Calculated properties

| Compound | Symmetry | Method | (ρλ)_max (worst transport axis) [×10⁻¹⁶ Ω m²] |
|---|---|---|---|
| ScMg2Ga | P4/mmm | r2SCAN | 17.3 |